DFT results

- TiAlSi in P4/nmm: DFT (r2SCAN) K_0 118 GPa
- MgNi2O4 in I41/amd: r2SCAN+U K_0 168 GPa
- Mn3CaO6 in #14: r2SCAN+U K_0 134 GPa
- CsAl2Hf2F15 in C2: DFT (r2SCAN) K_0 26 GPa
- Tl2VO8As in #82: r2SCAN+rVV10 K_0 145 GPa
- FeLiGeO4 in #62: r2SCAN+U K_0 118 GPa
- Zn8Mg30Li2O39 in #123: DFT (r2SCAN) K_0 160 GPa
- Ni3Ga2Sn in P-6m2: DFT (r2SCAN) K_0 139 GPa
- Ta2SbSe2 in P21/m: r2SCAN+D3 K_0 90 GPa
- Mo4NbB5 in #88: DFT (r2SCAN) K_0 313 GPa
- W6Ga2KN9 in #174: DFT (r2SCAN) K_0 162 GPa
- ZrO2 in #11: DFT (r2SCAN) K_0 97 GPa; vs observed: ZrO2 (ZrO2 type, 7-coordinated, P21/c): bulk modulus = 210 GPa
- V15Sc3C13 in #10: DFT (r2SCAN) K_0 208 GPa
- SnPbCa2Te4 in #166: r2SCAN+rVV10 K_0 43 GPa
- Ru3Sr2O8 in #12: DFT (r2SCAN) K_0 127 GPa
- NbHf4C4N in #12: DFT (r2SCAN) K_0 266 GPa
- layered hexagonal MoMgN2: DFT (r2SCAN) K_0 264 GPa
- corundum-type V2O3 in #167: r2SCAN+rVV10 K_0 210 GPa; vs observed: bulk modulus = 171 GPa (karelianite, isothermal, pressure derivative assumed 4, high-pressure XRD)
- Hf2Sc5CsTe12 in #147: r2SCAN+rVV10 K_0 25 GPa
- W2O7 in #82: DFT (r2SCAN) K_0 109 GPa
- Hf5BN4 in #87: DFT (r2SCAN) K_0 255 GPa
- GaZnNi2 in #4: DFT (r2SCAN) K_0 161 GPa
- Sr3MoO6 in P1: DFT (r2SCAN) K_0 101 GPa
- SnHf7O15 in #4: DFT (r2SCAN) K_0 161 GPa